Simulation summary

Calculations on the bcc Mo Σ5 (310)[001] symmetrical tilt grain boundary containing Mn (Mo-site substitution, solute areal density 3.19 nm⁻²) with r²SCAN yield a shortest Mn-Mo distance of 2.50 Å, a Bader charge of the Mn solute of 0.15 e and an expansion normal to the boundary, relative to the clean one of -0.06 Å.